Computed values

## RhPd in P6̄m2, keeping the PtPd lattice
HSE12 results
remark: doubtful: the cells may be in different spin or electronic states, so their differences needn't come from the stated change
density of electronic states g(E) within roughly 0.2 eV on either side of the Fermi level: 0.495 states/eV per atom

## ordered In₀.₄Ga₀.₂Al₀.₄N in R3m
DFT (PBEsol) results
remark: without LO-TO splitting
highest phonon wavenumber at q = 0 (without LO–TO splitting): 786 1/cm

## Al3BN4 in P-43m, +0.5% biaxial strain in the (110) plane
DFT (LDA) results
E_strain: 0.757 meV per atom
half-trace of the in-plane stress tensor (compression negative): 2.665 GPa

## Zr3Pt2 in P-3m1
DFT (r2SCAN) results
heat of formation: -0.8 eV/atom

## BeCd₃Te₄ in P4̄3m
hybrid DFT (HSE06) results
heat of formation: -0.5 eV/atom

## BaLaAgS₃ in Cmcm
hybrid DFT (HSE06) results
cell parameter a: 4.248 angstrom
unit-cell edge length b: 13.80 angstrom
lattice constant c: 10.80 angstrom
ρ_calc: 5.041 g/cc
nearest-neighbor distance averaged over all atoms: 2.702 angstrom

## ordered Sc₂GeBr₁.₅Cl₀.₅ in Cm
r2SCAN+D3(BJ) results
density of electronic states g(E) within roughly 0.2 eV on either side of the Fermi level: 0.108 states/eV per atom

## ordered Mg₀.₂₅Zn₀.₇₅O in P4̄m2
DFT (r2SCAN) results
lowest ω_opt(Γ) (< 0 if imaginary): 104.8 1/cm

## Hf2PdSi2 in Immm, at 3 GPa
hybrid DFT (HSE06) results
lowest ω_opt(Γ) (< 0 if imaginary): 124.8 1/cm

## KCdSbI₅Br in P1
PET-MAD-S 1.6+D3(BJ) (machine-learned potential) results
polycrystalline shear modulus in the Voigt-Reuss-Hill approximation: 5.20 GPa
VRH-averaged elastic modulus E: 13.70 GPa
Poisson's ratio from the Hill-averaged bulk and shear moduli: 0.317
isotropic aggregate V_P: 2.084 km s⁻¹
v_t (polycrystal): 1.079 km s⁻¹
Debye temperature derived from elastic moduli: 104.5 K

## Pb3CdTe4 in Pmmm, +2% biaxial strain in the (001) plane, other dimensions held
HISS+SOC results
remark: doubtful: the gap is so narrow that the bands may be crossed or inverted
calculated direct gap E_g,dir: 0.129 eV

## Pb₆SSe₃Te₂ in C2/m
hybrid DFT (HSE06) results
calculated band gap E_g: 0.8 eV

## TiHf3Mo2C3 in P3m1
optPBE-vdW results
calculated band gap E_g: 0.0 eV

## GaAlAs2Sb4 in Cm
hybrid DFT (HSE06) results
cell volume per atom: 25 Å³ per atom

## YAgGa₂Al in I4̄m2
TM results
cell volume per atom: 19 Å³ per atom

## AgAuCuPSe₄ in I4̄
LAK results
remark: doubtful: it includes the strain energy of another functional's geometry
heat of formation: -0.1 eV/atom